DFT results

| compound | symmetry | case | functional | remark | surface energy [J/m2] | observed |
|---|---|---|---|---|---|---|
| IrFe7(110) | No. 229 | - | DFT-r2SCAN | - | 2.51 | - |
| YBa2As3(110) | No. 12 | - | DFT-r2SCAN | perhaps lowered by a distortion | 0.15 | - |
| HgMgGe2P4(121) | No. 82 | - | r2SCAN+rVV10 | - | 0.91 | - |
| NbSbO5(110) | No. 15 | - | DFT-r2SCAN | - | 0.90 | - |
| GaIn2Na(112) | No. 62 | - | r2SCAN+rVV10 | - | 0.65 | - |
| wolframite-type TaScO4(110) | - | - | DFT-r2SCAN | - | 1.35 | - |
| Ga4CdSb4Se(11-4) | No. 8 | - | DFT-r2SCAN | - | 0.50 | - |
| AuCu3-type YIn3 | Pm-3m | (221) surface | DFT-r2SCAN | - | 0.84 | - |
| Hg2YTe(131) | No. 63 | - | r2SCAN+rVV10 | - | 0.67 | - |
| In2RuLi(331) | No. 225 | - | DFT-PBEsol | - | 1.10 | - |
| Bi2Cs2O5(001) | No. 1 | - | DFT-r2SCAN | may be polar | 0.27 | - |
| 8H-SiC(11-21) | - | - | DFT-r2SCAN | may be polar | 3.39 | SiC (hexagonal, P63mc): mean surface energy = 3 J/m² |
| GaFe8(110) | No. 139 | - | DFT-r2SCAN | - | 2.16 | - |
| Mg4TeSe3(11-23) | No. 160 | - | DFT-r2SCAN | - | 0.59 | - |
| Al2Ti5N3 | R-3m | (01-15) surface | DFT-r2SCAN | - | 1.97 | - |
| Al2Sc6N(111) | No. 225 | - | DFT-r2SCAN | - | 1.29 | - |
| SnAuCa(010) | No. 44 | - | DFT-r2SCAN | - | 0.78 | - |
| GaZr3C4(100) | No. 221 | - | DFT-r2SCAN | - | 1.38 | - |
| Ga4CuCa(110) | No. 63 | - | DFT-r2SCAN | - | 0.90 | - |
| Al2GaK4Si3O12Br(010) | No. 9 | - | DFT-r2SCAN | may be polar | 1.44 | - |
| CaCu5-type Cu5Sr(20-21) | No. 191 | - | DFT-r2SCAN | - | 1.12 | - |
| Sr9Sn3O2 | P-3m1 | (11-20) surface | DFT-r2SCAN | - | 0.57 | - |
| SnGe3(101) | No. 115 | - | DFT-r2SCAN | - | 0.93 | - |
| GaLaTe2(012) | No. 11 | - | r2SCAN+rVV10 | - | 0.59 | - |
| Al2Ag3Rb(21-31) | No. 191 | - | DFT-r2SCAN | - | 0.59 | - |
| Ga2NiO4(211) | No. 74 | - | r2SCAN+U | may be polar | 1.67 | - |
| Zr2La2O7(20-1) | No. 12 | - | DFT-r2SCAN | - | 0.98 | - |
| In4Te3(120) | No. 58 | - | r2SCAN+rVV10 | - | 0.45 | - |
| TiCu4Te4(213) | No. 121 | - | DFT-r2SCAN | may be polar | 0.48 | - |
| AlCd2AgS4(230) | No. 31 | - | DFT-r2SCAN | perhaps lowered by a distortion | 0.44 | - |
| Zn3CdO4(11-21) | No. 156 | - | DFT-r2SCAN | - | 1.10 | - |
| ZrNb2Pd9 | I4/mmm | (107) surface | DFT-r2SCAN | - | 2.15 | - |